First-principles data

| Crystal | System | Theory | Remark | (+1/-1) CTL below the CBM (minimum-energy site for each charge, hydridic H only at -1) [eV] | E_CBM − ε(+1/-1), each charge state in its own ground-state site [eV] |
|---|---|---|---|---|---|
| H_i in low-density a-InGaZnO4 (ρ = 4.75 g/cm³) | N = 168 atoms, sample 7 | DD-PBE0 | a learned potential made the glass; not checked against measurements | -0.01 | 0.53 |